{"compound": "hafnium vanadium oxide HfVO₄", "space_group": "Cmmm", "system": "(0 1 0) facet, 10.0 Å film", "method": "GGA-PBE", "average distance from each atom to its closest neighbor [angstrom]": 1.951, "extent of the slab's atomic coordinates along the surface normal [angstrom]": 9.003, "minimum nearest-neighbour distance [angstrom]": 1.833}